## orthorhombic C$_2$NbTh (Pnma, No. 62)
DFT-r2SCAN results
DOS(E$_F$) (with SOC): 0.32 per eV per atom

## SrFePdAs2 (I-4m2)
DFT-r2SCAN results
magnetic moment per atom: 0.00 μ_B/atom

## monoclinic La$_2$NiO$_6$Sn (P2$_1$/c, No. 14)
r2SCAN+U results
magnetic moment per atom: 0.00 μ_B/atom

## NaTl2NpBr8 (P2/m)
r2SCAN+rVV10 results
magnitude of the Np spin magnetic moment with spin-orbit coupling: 2.76 μB